Calculated properties

[one-shot HSE06 on r2SCAN+rVV10 orbitals and geometries] free-standing (100) film of 6 cation layers cut from body-centred tetragonal (P42/mnm) ZnO, indexed with a = 5.5 Å, b = 5.5 Å, c = 3.3 Å, no adsorbates (remark: not checked against measurements): surface energy (mean of both faces) = 0.7 J/m2, energy relative to the bulk wurtzite (P63mc) phase = 175.3 meV per cation, energy of the crystal that it was cut from relative to the bulk wurtzite (P63mc) phase = 50.7 meV per cation
[one-shot HSE06 on r2SCAN+rVV10 orbitals and geometries] free-standing HfO2 slab (parent phase: antipolar orthorhombic Pbca, orientation: (100), cation layers: 6), indexed with a = 10.0 Å, b = 5.2 Å, c = 5.0 Å, no adsorbates (remark: not checked against measurements): surface energy (mean of both faces) = 2.0 J/m2, energy relative to the bulk monoclinic (P21/c) phase = 592.4 meV per cation, energy of the crystal that it was cut from relative to the bulk monoclinic (P21/c) phase = 56.9 meV per cation
[r2SCAN+rVV10 on rescaled PBEsol geometries] cubic Al (Fm-3m), (243)-oriented surface, unreconstructed (111) vicinal (remark: not checked against measurements): surface energy = 1.2 J/m2; vs lab value: Al (Fm-3m): mean surface energy 0.98 J/m² (solid-vapor surface)
[r2SCAN on r2SCAN+rVV10 geometries] substrate-free ZrO2 film 2 cation layers thick, cut parallel to the (-111) plane of the monoclinic P21/c crystal, H2O coverage of 4 per 44 Å² on each side (remark: the same calculation in r2SCAN+rVV10 missed its lab check): surface energy (mean of both faces, relative to the crystal and free H2O at 0 K) = -0.4 J/m2, energy change from the bare film (per H2O taken up, negative if favorable) = -1.056 eV
[r2SCAN on r2SCAN+rVV10 geometries] a free-standing (110) film of 8 cation layers cut from monoclinic (P21/c) Hf0.5Zr0.5O2, Hf and Zr in alternate planes, 1×2 cell, bare (remark: not checked against measurements): surface energy (mean of both faces) = 1.6 J/m2, energy relative to the bulk monoclinic (P21/c) phase = 469.4 meV per cation, energy of the crystal that it was cut from relative to the bulk monoclinic (P21/c) phase = 0.3 meV per cation, magnitude of the difference between its faces' vacuum levels = 0.04 eV
[r2SCAN+rVV10] freestanding anatase (I41/amd) TiO2 (101) slab with 4 cation layers, 2×1 slab model with a 39 Å² cross section, 1 H2O added to each of its two faces (remark: this method missed its lab check): surface energy (mean of both faces, relative to the crystal and free H2O at 0 K) = 0.4 J/m2, energy change from the bare film (per H2O taken up, negative if favorable) = -1.036 eV
[RPBE//rev-vdW-DF2] orthorhombic TiSi2 (Fddd), (111)-oriented surface, outer planes as cut: Si/Si/Si/Si at depths of 0.0/0.9/1.2/2.2 Å, axes: 4.8 × 8.3 × 8.5 Å (remark: not checked against measurements): surface energy (at mid-range chemical potentials) = 1.7 J/m2
[rev-vdW-DF2] cubic NiSi2 (Fm-3m), (211)-oriented surface (remark: not checked against measurements; in this method the crystal is unstable against its neighbouring phases): surface energy = 1.4 J/m2
[LDA on r2SCAN+rVV10 geometries] freestanding SnO2 thin film with (100) surfaces and 10 cation layers derived from the orthorhombic α-PbO2-type structure (Pbcn), indexed with a = 4.7 Å, b = 5.7 Å, c = 5.2 Å, no adsorbates (remark: not checked against measurements): surface energy (mean of both faces) = 1.9 J/m2, energy relative to the bulk rutile (P42/mnm) phase = 400.7 meV per cation, energy of the crystal that it was cut from relative to the bulk rutile (P42/mnm) phase = 36.8 meV per cation, magnitude of the difference between its faces' vacuum levels = 0.00 eV
[RPBE on rescaled PBEsol geometries] ScAl3, (112)-oriented surface, L12 structure, unreconstructed, vicinal to (111), lowest-energy edge termination in PBEsol at midway chemical potentials, whose least coordinated atom is Sc with 7 neighbours, with 0.33 more Sc atoms per period than the crystal and its terraces would have (remark: not checked against measurements): surface energy (chemical potentials midway between the pure elements' limits) = 1.2 J/m2
[LDA on r2SCAN+rVV10 geometries] freestanding (01-12)-oriented α-Ga2O3 (corundum structure, R-3c) film 8 cation layers thick, 1 adsorbed H2O per face per 27 Å² surface unit cell, indices based on a 5.0 × 5.0 × 13.4 Å unit cell (remark: the same calculation in r2SCAN+rVV10 missed its lab check): surface energy (mean of both faces, relative to the crystal and free H2O at 0 K) = 0.6 J/m2, energy change from the bare film (per H2O taken up, negative if favorable) = -1.695 eV
[DFT-PBEsol] RuAl (Pm-3m), (6 5 -1) surface, unreconstructed, vicinal to (110) (remark: not checked against measurements): surface energy = 2.7 J/m2
[one-shot HSE06 on r2SCAN+rVV10 orbitals and geometries] free-standing wz-AlN(10-10) (bulk space group P6_3mc, thickness of 7 cation layers), uncovered surfaces (remark: not checked against measurements): surface energy (mean of both faces) = 2.4 J/m2, energy relative to the bulk wurtzite (P63mc) phase = 325.0 meV per cation
[optB88-vdW//rev-vdW-DF2] tetragonal MoSi2 (I4/mmm), (102)-oriented surface, outer planes as cut: Si/Mo/Si/Si at depths of 0.0/0.4/0.9/1.2 Å, axes: 3.2 × 3.2 × 7.9 Å (remark: not checked against measurements): surface energy = 2.3 J/m2
[r2SCAN+rVV10//rev-vdW-DF2] cubic CoSi (P2_13), (301)-oriented surface, outer planes as cut: Si/Si/Co/Co at depths of 0.0/0.1/0.4/0.6 Å (remark: not checked against measurements): surface energy = 2.7 J/m2
[rev-vdW-DF2] tetragonal Al3Zr (I4/mmm), (103)-oriented surface, outer planes as cut: Al/Al/Zr/Al at depths of 0.0/0.4/0.8/1.2 Å, axes: 4.0 × 4.0 × 17.3 Å (remark: not checked against measurements): surface energy (at mid-range chemical potentials) = 2.2 J/m2, surface energy (Al-poor limit) = 2.1 J/m2, surface energy (Al-rich limit) = 2.2 J/m2